Simulation summary

Formula, System, Method, Remark, Formation energy relative to SiH4(g) and H2(g) [eV], Adsorption energy relative to that on the clean surface (positive = destabilized) [eV]
SiH3SiHSiH3_ad on the CoSi(100) facet terminated by both Co and Si and already bearing PF3 at a surface density of 4.3 nm⁻², 1.17 nm² cell, r2SCAN+rVV10//rev-vdW-DF2, the same calculation in rev-vdW-DF2 missed its lab check on clean surfaces; an adsorbate has partly split; the slab's lower magnetic state isn't used, -1.00, 2.95